Computed values

columbite-(Mn) (MnNb2O6)
functional: HSE06
largest magnitude of the magnetisation integrated over one Mn-centred atomic sphere: 4.23 μ_B

monoclinic Li4GeRuO6 [C2]
functional: r2SCAN
calculated minimum direct band gap: 0.27 eV

orthorhombic Y11Co4Al9 [Cmmm]
functional: r2SCAN
mean net atomic charge of Y from Bader analysis: 1.40 e
mean net atomic charge of Co from Bader analysis: -1.57 e
mean net atomic charge of Al from Bader analysis: -1.02 e

cubic ZrFe2Zn20 [Fd-3m]
functional: r2SCAN
average atomic basin volume of zirconium from Bader analysis: 15.6 Å^3
average atomic basin volume of iron from Bader analysis: 12.3 Å^3
average atomic basin volume of zinc from Bader analysis: 14.4 Å^3